amorphous In-Ga oxide (In:Ga = 1:5), O atom (bonded to 4 Ga; 3.81 Å from the defect) at interstitial H (charge +1; as a hydroxyl; nearest metals Ga at 2.4 Å, Ga at 2.5 Å, Ga at 2.6 Å, Ga at 3.0 Å and Ga at 3.4 Å) by HSE06 on r²SCAN geometries (remark: such values missed their lab check; a learned potential made the glass) => C_Q (e²qQ/h) of ¹⁷O 2.61 MHz
amorphous In-Zn oxide (In:Zn = 1:2), O atom (bonded to 4 In; 2.63 Å from the defect) at an O vacancy holding one H (charge -1; as H on metal; the missing O was bonded to 2 In and 2 Zn; nearest metals Zn at 1.9 Å, In at 2.1 Å, In at 2.3 Å, Zn at 2.7 Å and Zn at 3.2 Å) by r2SCAN (remark: such values missed their lab check; a learned potential made the glass; it may ionize in a larger cell; metals trap two of the electrons, and in HSE06 such forms are almost never as stable as charge +1) => C_Q (e²qQ/h) of ¹⁷O 2.45 MHz, quadrupolar asymmetry 0.64
amorphous In-Ga-Zn oxide (In:Ga:Zn = 2:3:1), O atom (bonded to 1 In, 1 Ga and 1 Zn; 3.98 Å from the defect) at interstitial H (charge +1; as a hydroxyl; nearest metals Zn at 2.3 Å, Ga at 2.6 Å, In at 2.6 Å, In at 2.7 Å and Ga at 2.9 Å) by HSE06 on r²SCAN geometries (remark: such values missed their lab check; a learned potential made the glass) => C_Q (e²qQ/h) of ¹⁷O 6.39 MHz
amorphous In-Ga mixed oxide with a molar In-to-Ga ratio of 1:2, O atom (bonded to 3 Ga at 1.85 to 1.91 Å), quenched structure 7, no defects by LAK on r²SCAN geometries (remark: such values missed their lab check; a learned potential made the glass) => C_Q (e²qQ/h) of ¹⁷O 5.25 MHz
amorphous In-Ga oxide (In:Ga = 2:1), O atom (bonded to 1 In and 2 Ga; to 2 In and 2 Ga without the defect; 3.51 Å from the defect) at interstitial H (charge -1; as a hydroxyl; nearest metals Ga at 2.5 Å, In at 2.5 Å, In at 2.9 Å, In at 2.9 Å and Ga at 2.9 Å) by r2SCAN (remark: such values missed their lab check; a learned potential made the glass; metals trap two of the electrons, and in HSE06 such forms are almost never as stable as charge +1; includes a lasting rearrangement of the glass) => C_Q (e²qQ/h) of ¹⁷O 5.04 MHz, quadrupolar asymmetry 0.40
non-crystalline InGaZnO4 formed by cooling at 270 kelvin per picosecond, O atom (bonded to 3 Zn; to 1 In and 3 Zn without the defect; 2.92 Å from the defect) at an O vacancy with one H 3.5 Å away (charge -1; as H on metal; the missing O was bonded to 1 In and 3 Zn; the metals nearest to the vacant site are In at 1.6 Å, In at 1.8 Å, Zn at 2.0 Å, Zn at 3.6 Å and In at 3.9 Å) by LAK on r²SCAN geometries (remark: such values missed their lab check; a learned potential made the glass; metals trap two of the electrons, and in HSE06 such forms are almost never as stable as charge +1; includes a lasting rearrangement of the glass) => C_Q (e²qQ/h) of ¹⁷O 4.30 MHz
amorphous Ga-Zn mixed oxide with a molar Ga-to-Zn ratio of 2:1, O atom (bonded to 2 Ga and 1 Zn; to 3 Ga without the defect; 3.86 Å from the defect) at interstitial H (charge -1; as a hydroxyl; nearest metals Ga at 2.3 Å, Zn at 2.5 Å, Ga at 2.7 Å, Zn at 2.8 Å and Ga at 2.9 Å) by r2SCAN (remark: such values missed their lab check; a learned potential made the glass; metals trap two of the electrons) => C_Q (e²qQ/h) of ¹⁷O 5.63 MHz, quadrupolar asymmetry 0.41
amorphous 1:4:1 indium-gallium-zinc oxide, O atom (bonded to 3 Ga; 2.62 Å from the defect) at an O vacancy (charge +2; the missing O was bonded to 1 In and 2 Ga; nearest metals In at 1.8 Å, Ga at 2.2 Å, Ga at 2.5 Å, In at 3.2 Å and Ga at 3.5 Å) by r2SCAN (remark: such values missed their lab check; a learned potential made the glass; includes a lasting rearrangement of the glass) => C_Q (e²qQ/h) of ¹⁷O 5.95 MHz, quadrupolar asymmetry 0.21
amorphous Ga-Zn oxide (Ga:Zn = 5:1), O atom (bonded to 3 Ga and 1 Zn at 1.91 to 2.39 Å), defect-free, quenched sample 7 by r²SCAN with semicore states (remark: such values missed their lab check; a learned potential made the glass) => C_Q (e²qQ/h) of ¹⁷O 2.84 MHz
amorphous In-Zn oxide (In:Zn = 2:1), O atom (bonded to 3 In and 1 Zn; 2.69 Å from the defect) at an O vacancy with one H 2.8 Å away (charge -1; as H on metal; the missing O was bonded to 3 In; the metals nearest to the vacant site are In at 1.4 Å, Zn at 2.0 Å, Zn at 2.4 Å, In at 2.5 Å and Zn at 3.2 Å) by LAK on r²SCAN geometries (remark: such values missed their lab check; a learned potential made the glass; the structure isn't a minimum in HSE06; it may ionize in a larger cell; metals trap two of the electrons, and in HSE06 such forms are almost never as stable as charge +1; the sign means little, as η is near 1) => C_Q (e²qQ/h) of ¹⁷O -2.75 MHz
amorphous In-Zn oxide (In:Zn = 1:3), O atom (bonded to 1 In and 3 Zn at 1.97 to 2.07 Å), defect-free, quenched sample 7 by LAK on r²SCAN geometries (remark: such values missed their lab check; a learned potential made the glass) => C_Q (e²qQ/h) of ¹⁷O -3.15 MHz
amorphous 1:1:2 indium-gallium-zinc oxide, O atom (bonded to 3 In and 1 Zn; 3.98 Å from the defect) at interstitial H (charge +1; as a hydroxyl; nearest metals Zn at 2.4 Å, Zn at 2.6 Å, Zn at 2.8 Å, Ga at 2.9 Å and In at 3.0 Å) by LAK on r²SCAN geometries (remark: such values missed their lab check; a learned potential made the glass; includes a lasting rearrangement of the glass) => C_Q (e²qQ/h) of ¹⁷O 1.68 MHz
amorphous 1:3:6 indium-gallium-zinc oxide, O atom (of a hydroxyl; neighbours Ga at 1.92 Å (which has 4 O), Zn at 2.05 Å (4 O), Zn at 2.16 Å (4 O); H at 1.005 Å; 1.01 Å from the defect) at an O vacancy holding two H (charge +2; as one H on metal and a hydroxyl; the missing O was bonded to 4 Zn; nearest metals Zn at 1.8 Å, Zn at 2.1 Å, Zn at 2.7 Å, Zn at 2.9 Å and Ga at 3.5 Å) by HSE06 on r²SCAN geometries (remark: such values missed their lab check; a learned potential made the glass) => C_Q (e²qQ/h) of ¹⁷O -4.41 MHz, quadrupolar asymmetry 0.16
amorphous In-Zn mixed oxide with a molar In-to-Zn ratio of 5:1, O atom (bonded to 3 In; 1.79 Å from the defect) at interstitial H (charge -1; as a hydroxyl; nearest metals Zn at 2.5 Å, In at 2.6 Å, In at 2.9 Å, In at 2.9 Å and In at 3.0 Å) by LAK on r²SCAN geometries (remark: such values missed their lab check; a learned potential made the glass; it may ionize in a larger cell; metals trap two of the electrons, and in HSE06 such forms are almost never as stable as charge +1) => C_Q (e²qQ/h) of ¹⁷O 3.54 MHz
amorphous-phase Ga2O3, O atom (bonded to 3 Ga; 2.07 Å from the defect) at an O vacancy (charge +2; the missing O was bonded to 3 Ga; nearest metals Ga at 1.7 Å, Ga at 2.0 Å, Ga at 2.8 Å, Ga at 3.3 Å and Ga at 3.3 Å) by LAK on r²SCAN geometries (remark: such values missed their lab check; a learned potential made the glass; includes a lasting rearrangement of the glass) => C_Q (e²qQ/h) of ¹⁷O 5.92 MHz
amorphous In-Ga mixed oxide with a molar In-to-Ga ratio of 1:1, O atom (bonded to 2 In and 1 Ga; to 3 In and 1 Ga without the defect; 2.86 Å from the defect) at interstitial H (charge -1; as a hydroxyl; nearest metals Ga at 2.5 Å, In at 2.5 Å, In at 2.7 Å, In at 2.7 Å and In at 2.8 Å) by r2SCAN (remark: such values missed their lab check; a learned potential made the glass; it may ionize in a larger cell; metals trap two of the electrons, and in HSE06 such forms are almost never as stable as charge +1; includes a lasting rearrangement of the glass) => C_Q (e²qQ/h) of ¹⁷O -3.38 MHz, quadrupolar asymmetry 0.74
amorphous In-Ga-Zn oxide (In:Ga:Zn = 3:2:1), O atom (bonded to 2 Ga and 2 Zn at 1.88 to 2.37 Å), defect-free, quenched sample 6 by r²SCAN with semicore states (remark: such values missed their lab check; a learned potential made the glass) => C_Q (e²qQ/h) of ¹⁷O 3.90 MHz
amorphous Ga-Zn oxide (Ga:Zn = 1:5), O atom (bonded to 1 Ga and 3 Zn at 1.88 to 2.12 Å), defect-free, quenched sample 5 by LAK on r²SCAN geometries (remark: such values missed their lab check; a learned potential made the glass) => C_Q (e²qQ/h) of ¹⁷O 1.73 MHz
amorphous In-Ga oxide (In:Ga = 3:1), O atom (bonded to 3 In and 1 Ga; 3.09 Å from the defect) at an O vacancy (charge 0; the missing O was bonded to 2 In and 1 Ga; nearest metals In at 1.6 Å, Ga at 1.6 Å, In at 2.3 Å, In at 3.2 Å and Ga at 3.5 Å) by r2SCAN (remark: such values missed their lab check; a learned potential made the glass; the sign means little, as η is near 1) => C_Q (e²qQ/h) of ¹⁷O -1.42 MHz, quadrupolar asymmetry 0.97
amorphous In-Zn mixed oxide with a molar In-to-Zn ratio of 1:1, O atom (bonded to 4 In; 3.77 Å from the defect) at interstitial H (charge +1; as a hydroxyl; nearest metals In at 2.6 Å, In at 2.6 Å, In at 2.8 Å, Zn at 2.9 Å and Zn at 3.1 Å) by HSE06 on r²SCAN geometries (remark: such values missed their lab check; a learned potential made the glass; the sign means little, as η is near 1) => C_Q (e²qQ/h) of ¹⁷O -2.41 MHz
amorphous 1:3:2 indium-gallium-zinc oxide, O atom (bonded to 1 In, 2 Ga and 1 Zn at 1.83 to 2.52 Å), quenched structure 8, no defects by r²SCAN with semicore states (remark: such values missed their lab check; a learned potential made the glass) => C_Q (e²qQ/h) of ¹⁷O -2.23 MHz